r2SCAN with semicore states run on amorphous InGaZnO4 of low density (4.75 g/cm³), Ga atom (bonded to 5 O at 1.83 to 2.25 Å), defect-free, quenched sample 7 (remark: such values missed their lab check; a learned potential made the glass) finished: ⁷¹Ga quadrupolar coupling constant C_Q = -20.3 MHz